Computed values

Q: What does HSE06 hybrid DFT give for Ag3K3As2 (R-3m, no. 166)?
A: The computed band gap is 1.71 eV.

Task: estimate the r2SCAN+rVV10 result for SnMgBaSe4 (I-4, no. 82).
Answer: largest principal effective mass of holes 1.85 m₀, VB1–VB2 splitting at the VBM 0.41 eV, minimum CB to CB+1 separation ΔE_min around the CBM 1.80 eV, smallest energy separation to the next band among states near the valence band maximum 0.32 eV, max(⟨me*⟩, ⟨mh*⟩) 1.06 m₀ and heavier-to-lighter carrier mean effective mass ratio 1.84

Q: What does a learned potential, harmonic, on a structure that the potential relaxed and DFT didn't give for KIO3 (P212121, no. 19)?
A: The wavenumber of the lowest-lying q = 0 optical phonon computed with an ML potential (negative for an unstable mode) is 51 1/cm, the highest Γ-point phonon frequency without LO-TO splitting (machine-learning potential) is 819 1/cm, the MLIP-predicted frequency of the softest cell-doubling mode (negative for an unstable mode) is 34 1/cm, the MLIP minimum phonon frequency ω_min (negative if imaginary, otherwise 0) is 0 1/cm, the maximum phonon frequency (machine-learning potential) is 844 1/cm and the average phonon frequency from a machine-learning interatomic potential is 298 1/cm.

Task: estimate the HSE06 hybrid DFT result for TlCs3F6 (Fm-3m, no. 225).
Answer: computed band gap 5.56 eV